| Crystal | Symmetry | Case | Theory | Remark | Result |
|---|---|---|---|---|---|
| (100)-oriented ThAsS surface | P4/nmm, No. 129 | 6.0 Å thin film | TM | - | density of states within about 0.2 eV of the Fermi level 0.394 states/eV per atom |
| Sn5GeSi2C4 | P1, No. 1 | - | PBEsol | - | density of states within about 0.4 eV of the Fermi level 0.224 states/eV per atom; energy of mixing from Ge3SiC2 and Sn3SiC2 in the Cm structure 27.65 meV/atom |
| Mo2RhCo | P4/mmm | - | r2SCAN+rVV10 | - | density of states within about 0.4 eV of the Fermi level 0.636 states/eV per atom |
| Sr6SiSn2 | P-62m | (10-10) surface, 22.4 Å film | LDA | doubtful: it includes the strain energy of another functional's geometry | surface energy 0.87 J/m2 |
| HfNiPdSn | F-43m, No. 216 | - | BEEF-vdW | - | density of states within about 0.4 eV of the Fermi level 0.493 states/eV per atom; energy of mixing from HfPd2Sn and HfNi2Sn in the Fm-3m structure 35.55 meV/atom |
| BaW2O6 | C2/m, No. 12 | - | r²SCAN | - | lattice constant a 5.107 Å; lattice constant b 8.901 Å; lattice constant c 6.049 Å; density 7.287 g/cm³; mean distance to the nearest neighbour 1.996 Å; β of the conventional cell 95.05 ° |
| BaAuSn3 | I4mm, No. 107 | substitutional Cd impurity at the Au site, site fraction 1/5 | HSE06 | doubtful | substitution energy 0.86 eV |
| La4Cu3S4O4 | Fmm2, No. 42 | neutral Cu vacancy (site 2 of 2), 30-atom host supercell, chemical potentials taken from the elemental phases | MACE-MPA-0 (machine-learned potential) | - | formation energy 0.96 eV |
| CdCN2 (cadmium carbodiimide) | R-3m, No. 166 | (10-10) surface plane, 4.1 Å thin film | r²SCAN | - | work function 5.37 eV |
| Ca2LaYGa4Si4 | C2/m, No. 12 | - | SG4 | doubtful: it includes the strain energy of another functional's geometry | formation energy -0.60 eV/atom |
| (001)-oriented tetragonal caesium perrhenate surface | I41/amd, No. 141 | 7.3 Å thin film | PBEsol | - | surface energy 0.12 J/m2 |
| ZrS (zirconium monosulfide) | P4/nmm, No. 129 | (100) surface plane, 16.1 Å thin film | rev-vdW-DF2 | - | density of states within about 0.2 eV of the Fermi level 0.566 states/eV per atom |
| MgCdHgS3 | Cm, No. 8 | neutral Hg vacancy (site 2 of 2), 24-atom host supercell, chemical potentials taken from the elemental phases | HSE06 | doubtful: it includes the strain energy of another functional's geometry | formation energy 3.86 eV |
| thortveitite (scandium pyrosilicate) | - | neutral Sc vacancy, 33-atom host supercell, chemical potentials taken from the elemental phases | r²SCAN | - | formation energy 15.14 eV |
| B2 PdCu | Pm-3m, No. 221 | substitutional Pt impurity at the Cu site, site fraction 1/16 | r2SCAN+SOC | doubtful | density of states within about 0.4 eV of the Fermi level 0.890 states/eV per atom |
| URh2Ge2 | Cmme, No. 67 | substitutional As impurity at the Ge site (5-fold site), site fraction 1/12 | PBEsol | not the ground state | density of states within about 0.4 eV of the Fermi level 1.662 states/eV per atom; spin polarisation near the Fermi level 61.71 %; net spin moment of the cell 10.79 μB; largest spin moment on one atom 1.792 μB |